First-principles data

[rev-vdW-DF2] clean (110) facet of RuO2, ordered monolayer of the alcohol C8H18O (R-OH → RO* + H*, R = octyl, H* on a surface anion) (remark: not checked against measurements; r2SCAN+rVV10's magnetism here may be an artefact; a small difference, which magnifies errors; at one density or more, without spin, though the layer may be magnetic): reaction energy per added molecule (on going from 2.55 to 3.40 per nm², negative if favourable) = -1.7 eV
[optB88-vdW on rev-vdW-DF2 geometries] (0001) face of bare cobalt, ordered monolayer of the carboxylic acid C11H5F17O2 (R-COOH → RCOO* + ½ H2, R = 1H,1H,2H,2H-perfluorodecyl) (remark: not checked against measurements; a small difference, which magnifies errors): reaction energy per added molecule (on going from 2.72 to 3.17 per nm², negative if favourable) = -3.1 eV, reaction energy per added molecule (on going from 3.17 to 3.81 per nm², negative if favourable) = -2.5 eV
[rev-vdW-DF2] alpha-phase Al2O3 with a clean exposed (1-102) plane, ordered monolayer of the amine C10H6F17N (R-NH2 → RNH2*, R = 1H,1H,2H,2H-perfluorodecyl) (remark: not checked against measurements; a small difference, which magnifies errors): reaction energy per added molecule (on going from 2.05 to 2.74 per nm², negative if favourable) = -2.1 eV, reaction energy per added molecule (on going from 2.74 to 3.08 per nm², negative if favourable) = -2.4 eV
[r²SCAN+rVV10 on rev-vdW-DF2 geometries] bare NiAl(110), ordered monolayer of the thiol C6H5F9S (R-SH → RS* + ½ H2, R = 1H,1H,2H,2H-perfluorohexyl) (remark: not checked against measurements; a small difference, which magnifies errors): reaction energy per added molecule (on going from 2.47 to 2.89 per nm², negative if favourable) = -2.2 eV, reaction energy per added molecule (on going from 2.89 to 3.46 per nm², negative if favourable) = -1.9 eV
[optB88-vdW on rev-vdW-DF2 geometries] bare Al(111), ordered monolayer of the alkyne C10H18 (R-C≡CH → RCC* + ½ H2, R = octyl) (remark: not checked against measurements; a thicker slab binds a little more weakly; a small difference, which magnifies errors): reaction energy per added molecule (on going from 3.63 to 4.15 per nm², negative if favourable) = -1.5 eV, reaction energy per added molecule (on going from 4.15 to 4.84 per nm², negative if favourable) = -1.3 eV
[r²SCAN+rVV10 on rev-vdW-DF2 geometries] bare GaN(10-10), ordered monolayer of the alcohol C10H5F17O (R-OH → RO* + H*, R = 1H,1H,2H,2H-perfluorodecyl, H* on a surface anion) (remark: not checked against measurements; a small difference, which magnifies errors): reaction energy per added molecule (on going from 2.03 to 2.43 per nm², negative if favourable) = -2.8 eV, reaction energy per added molecule (on going from 2.43 to 3.04 per nm², negative if favourable) = -3.4 eV
[optB88-vdW on rev-vdW-DF2 geometries] pristine (110) surface of rutile SnO2, ordered monolayer of the phosphonic acid C6H2F5O3P (R-PO(OH)2 → RPO3H* + H*, R = pentafluorophenyl, H* on a surface anion) (remark: not checked against measurements; sensitive to the slab's thickness; a small difference, which magnifies errors; at one density or more, protons moved, so the layer isn't quite the equation's product): reaction energy per added molecule (on going from 1.86 to 2.33 per nm², negative if favourable) = -4.1 eV, reaction energy per added molecule (on going from 2.33 to 3.11 per nm², negative if favourable) = -2.6 eV
[BEEF-vdW on rev-vdW-DF2 geometries] (111) face of bare palladium, ordered monolayer of the phosphonic acid C8H19O3P (R-PO(OH)2 → RPO3H* + ½ H2, R = octyl) (remark: not checked against measurements; r2SCAN+rVV10's magnetism here may be an artefact; a small difference, which magnifies errors): reaction energy per added molecule (on going from 4.36 to 5.09 per nm², negative if favourable) = 1.4 eV
[optB88-vdW on rev-vdW-DF2 geometries] (110) face of bare niobium, ordered monolayer of the phosphonic acid C18H39O3P (R-PO(OH)2 → RPO3H* + ½ H2, R = octadecyl) (remark: not checked against measurements; a small difference, which magnifies errors): reaction energy per added molecule (on going from 3.72 to 4.34 per nm², negative if favourable) = -4.5 eV, reaction energy per added molecule (on going from 4.34 to 5.21 per nm², negative if favourable) = -5.4 eV
[r²SCAN+rVV10 on rev-vdW-DF2 geometries] (001) face of bare monoclinic HfO2, ordered monolayer of the thiol C7H8S (R-SH → RS* + H*, R = benzyl, H* on a surface anion) (remark: not checked against measurements; the surface may rebuild to a lower form; a small difference, which magnifies errors; at one density or more, includes a rearrangement of the surface): reaction energy per added molecule (on going from 2.53 to 3.79 per nm², negative if favourable) = -1.9 eV
[rev-vdW-DF2] (100) face of bare copper, ordered monolayer of the sulfonic acid C4H10O3S (R-SO3H → RSO3* + ½ H2, R = butyl) (remark: not checked against measurements; a small difference, which magnifies errors): reaction energy per added molecule (on going from 3.94 to 4.51 per nm², negative if favourable) = -1.7 eV, reaction energy per added molecule (on going from 4.51 to 5.26 per nm², negative if favourable) = -0.7 eV
[BEEF-vdW on rev-vdW-DF2 geometries] bare Ni(111), ordered monolayer of the thiol C18H38S (R-SH → RS* + ½ H2, R = octadecyl) (remark: not checked against measurements; a small difference, which magnifies errors): reaction energy per added molecule (on going from 3.85 to 4.81 per nm², negative if favourable) = -1.9 eV, reaction energy per added molecule (on going from 4.81 to 5.50 per nm², negative if favourable) = -2.6 eV
[BEEF-vdW on rev-vdW-DF2 geometries] (001) face of bare monoclinic WO3, ordered monolayer of the phosphonic acid C11H26NO3P (R-PO(OH)2 → RPO3H* + H*, R = 11-aminoundecyl, H* on a surface anion) (remark: not checked against measurements; a small difference, which magnifies errors; at one density or more, protons moved, so the layer isn't quite the equation's product): reaction energy per added molecule (on going from 1.84 to 3.69 per nm², negative if favourable) = -1.8 eV
[r²SCAN+rVV10 on rev-vdW-DF2 geometries] (111) face of bare silver, ordered monolayer of the amine C12H27N (R-NH2 → RNH2*, R = dodecyl) (remark: not checked against measurements; a small difference, which magnifies errors; at one density or more, not every molecule is bonded to the surface): reaction energy per added molecule (on going from 4.63 to 5.56 per nm², negative if favourable) = -2.1 eV
[r²SCAN+rVV10 on rev-vdW-DF2 geometries] clean (110) facet of RuAl, ordered monolayer of the sulfonic acid C6H6O3S (R-SO3H → RSO3* + ½ H2, R = phenyl) (remark: not checked against measurements; r2SCAN+rVV10's magnetism here may be an artefact; a small difference, which magnifies errors; at one density or more, a ring has leant over, and binds through its carbons): reaction energy per added molecule (on going from 3.19 to 3.99 per nm², negative if favourable) = -1.2 eV
[optB88-vdW on rev-vdW-DF2 geometries] clean (100) facet of ZrN, ordered monolayer of the thiol C10H5F17S (R-SH → RS* + ½ H2, R = 1H,1H,2H,2H-perfluorodecyl) (remark: not checked against measurements; a small difference, which magnifies errors): reaction energy per added molecule (on going from 2.73 to 3.18 per nm², negative if favourable) = -2.3 eV, reaction energy per added molecule (on going from 3.18 to 3.82 per nm², negative if favourable) = -2.9 eV